First-principles data

[DFT (PBE)] CaCu2ZrSn2(11-20) surface (R3m), 4.5 Å thick film: electron affinity = 3.4 eV